* V2CuO5 (P-1, no. 2): r2SCAN E_form -2.19 eV atom⁻¹
* B1 yttrium monotelluride: r2SCAN+rVV10 E_form -1.54 eV atom⁻¹
* In31MnAs31Se (Cm, no. 8): r2SCAN+rVV10 E_form -0.37 eV atom⁻¹
* delafossite copper aluminum oxide (R-3m, no. 166): r2SCAN+rVV10 E_form -2.33 eV atom⁻¹
* CdCON2H4Cl2 (P-1, no. 2): r2SCAN+rVV10 E_form -0.82 eV atom⁻¹
* double perovskite tricalcium tungstate: r2SCAN+rVV10 E_form -3.12 eV atom⁻¹; vs expt.: formation enthalpy -2933 kJ/mol (298 K)
* CsSc18Te21 (P-62m): r2SCAN+rVV10 E_form -1.40 eV atom⁻¹
* Zr15ScLiO31 (P1, no. 1): r2SCAN E_form -3.62 eV atom⁻¹
* Pb2SeF2 (I4/mmm, no. 139): r2SCAN+rVV10 E_form -1.75 eV atom⁻¹
* Hf3AgTe (P4/nmm): r2SCAN+rVV10 E_form -0.33 eV atom⁻¹
* Mo3KTe3 (P63/m, no. 176): r2SCAN+rVV10 E_form -0.57 eV atom⁻¹
* MoSn2La12KO24 (R-3, no. 148): r2SCAN E_form -3.21 eV atom⁻¹